Simulation summary

A neutral Ge monovacancy (V_{Ge}) in PbGe (No. 216) (supercell of 32 atoms) was studied in DFT-PBE, where its density of states within about 0.4 eV of the Fermi level equals 0.355 states/eV per atom.